DFT results

transition-state theory on rev-vdW-DF2//r2SCAN+rVV10 (no better than guessing on published processes) run on bare Cu(111) versus amorphous HfO2 with 6.7 OH per nm², initial uptake of (cyclopentadienyl)tris(dimethylamido)hafnium after the inhibitor iodoethane (100 Pa; a layer with a one-molecule gap in each cell wherever it stays), precursor at 10 Pa (remark: this method missed its lab check on sticking probabilities; first steps on ideal surfaces, not a film's selectivity; one patch of a glass that a learned potential made; this approach missed its lab check on selectivity) finished: log10 of the relative uptake rate on Cu(111) versus HfO2 at 150 °C = -1.6, log10 of the relative uptake rate on Cu(111) versus HfO2 at 250 °C = -2.5, log10 of the relative uptake rate on Cu(111) versus HfO2 at 350 °C = -2.8